DFT results

## reaction Mo((CH3)3CN)2(N(CH3)2)2* + O* → Mo(CH3C(CH2)(CH3)N)((CH3)3CN)(N(CH3)2)2* + OH* on Mo(110)
harmonic transition-state theory on RPBE//rev-vdW-DF2 results
log10 k_fwd (s⁻¹ per site, unit coverages) at 200 °C: -1.3
log10 k_fwd (s⁻¹ per site, unit coverages) at 300 °C: 1.1
log10 k_fwd (s⁻¹ per site, unit coverages) at 400 °C: 2.9
log10(k_rev/s⁻¹) at 300 °C, per site at unit coverages: 10.1

## ZnInGaO4 (space group R3m), substitutional Sr on the In site (SrIn)
DD-RSH-CAM results
remark: a lower state may be missing; a further charge may be stable; this method missed its lab check
q_min (lowest stable charge state): -1 e

## SiOCH model surface of methylated a-SiO2 (2.8 Si-CH3/nm², 1.4 OH/nm²), reaction O-H* + PH2(tBu) → O-PH(tBu)* + H2 (PH2(tBu) = (tert-butyl)phosphine), 1.45 nm² surface unit cell
HSE06-D3(BJ)//r2SCAN+rVV10 results
remark: not checked against measurements; one patch of a glass that a learned potential made; the slab may have a lower form
energy of the adsorbed products relative to the separated reactants: -0.32 eV
overall energy change of reaction from isolated reactants to isolated products: -0.25 eV
gaseous product desorption energy: 0.07 eV

## supported Rh_4 cluster on a single layer of MoS2, prior to any reaction with the substrate
DFT-PBEsol results
remark: the same calculation in r2SCAN+rVV10 missed its lab check
energy of the heaped or upright form less the flat-lying form: 0.05 eV

## amorphous In-Ga-Zn-O (In:Ga:Zn = 2:1:3), O atom (bonded to 3 In and 1 Zn; 3.05 Å from the defect) at interstitial H (charge -1; as a hydroxyl; nearest metals Zn at 2.3 Å, Zn at 2.4 Å, Zn at 2.5 Å, In at 2.5 Å and Zn at 2.7 Å)
DFT-r2SCAN results
remark: not checked against measurements; a learned potential made the glass; it may ionize in a larger cell; metals trap two of the electrons, and in HSE06 such forms are almost never as stable as charge +1; includes a lasting rearrangement of the glass; without the cell's charged background, about 0.2 eV higher per unit of positive charge; with the core hole its sign may differ
initial-state ΔBE(O 1s) vs. the O mean in the defect-free film: -0.32 eV
initial-state contribution to the O 1s binding energy shift, referenced to the same atom with no defect present: -0.12 eV

## a-HfO2 (6.7 OH/nm²), reaction HfCl4 → HfCl3* + Cl* at a full inhibitor layer of methanesulfonic acid (bound by MeSO3H + OH* → CH3SO3* + H2O; 4.2 per nm²), less one molecule per cell,, 10 Pa gas pressure, 1.19 nm² cell
transition-state theory on ωB97M-V//r2SCAN+rVV10 results
remark: not checked against measurements; one patch of a glass that a learned potential made; other bonds change too; the product can fall back, so it assumes a further step that takes 1 s; the reference layer relaxed to a lower form; with estimated vibrations
log₁₀ of the net reaction rate per surface site (s⁻¹) at 150 °C, side reactions ignored: -8.0
log₁₀ of the net reaction rate per surface site (s⁻¹) at 250 °C, side reactions ignored: -7.0
log₁₀ of the net reaction rate per surface site (s⁻¹) at 350 °C, side reactions ignored: -7.9

## Si3N4 (space group P63/m), β-Si3N4-type phase, (0001)[-12-10] slip system, shear with all other strains free to relax
DFT-r2SCAN results
minimum optical phonon frequency at Γ (28% shear strain, imaginary shown as negative): 5.16 THz

## reaction Ru(cyclo[CH2CHCHCHCHCH])(cymene)* → Ru(cymene)* + cyclo[CH2CHCHCHCHCH]* on Ru(10-15), cymene: p-cymene
rev-vdW-DF2 results
remark: this method missed its lab check
E_TS − E_IS, with the adsorbed reactant as initial state: 0.38 eV

## H_i in a-In-Ga-O (In:Ga = 2:1), N = 180 atoms, sample 2
DFT-r2SCAN results
remark: a learned potential made the glass; not checked against measurements; the RPA puts such levels lower in energy
(+1/-1) transition level below the conduction band minimum (most stable site for each charge state, hydride only for charge -1): -1.28 eV

## a-Al2O3 (7.2 OH/nm²), reaction O-H* + MoCl5 → O-MoCl4* + HCl at a full inhibitor layer of ethanol (bound by EtOH + OH* → C2H5O* + H2O; 5.4 per nm²), less one molecule per cell,, 10 Pa gas pressure, 1.11 nm² cell
transition-state theory on r2SCAN+rVV10 results
remark: not checked against measurements; from a constrained structure, not a true saddle; one patch of a glass that a learned potential made; the slab has a lower form; with estimated vibrations
log₁₀ of the net reaction rate per surface site (s⁻¹) at 250 °C, side reactions ignored: -11.1
log₁₀ of the net reaction rate per surface site (s⁻¹) at 400 °C, side reactions ignored: -9.2
log₁₀ of the net reaction rate per surface site (s⁻¹) at 550 °C, side reactions ignored: -7.9

## bare Si(100), with buckled dimers (p(2×2)), one impact of a neutral 12 eV He atom, incident along the normal, aimed at a point 0.1 Å from the middle of the widest gap between the top atoms, on a line that passes 2.00 Å from Si 1.4 Å below the top and 0.10 Å from Si 2.7 Å below the top, slab at 0 K, depths below the host's highest atom, negative above it
r2SCAN molecular dynamics results
remark: one trajectory, not a mean
projectile d_NN (t = 0.5 fs): 3.02 Å
projectile d_NN (t = 3.3 fs): 2.57 Å
projectile d_NN (t = 6 fs): 2.20 Å
projectile d_NN (t = 9 fs): 1.57 Å
projectile d_NN (t = 13.5 fs): 1.04 Å
projectile d_NN (t = 14.9 fs): 1.12 Å

## Al(CH3CH(CH3)O)I2* → AlI2* + CH3CH(CH3)O* on the Al-terminated γ-TiAl(110) surface
harmonic transition-state theory on optB88-vdW//rev-vdW-DF2 results
remark: the same calculation in rev-vdW-DF2 missed its lab check on barriers
log₁₀ of the forward rate constant k_f (s⁻¹) at 200 °C: 4.7
log₁₀ of the forward rate constant k_f (s⁻¹) at 300 °C: 6.2
log₁₀ of the forward rate constant k_f (s⁻¹) at 400 °C: 7.2
log10(k_rev/s⁻¹) at 300 °C, per site at unit coverages: 9.0
common logarithm of the reaction probability per molecule striking the surface from the gas at 300 °C: 0.0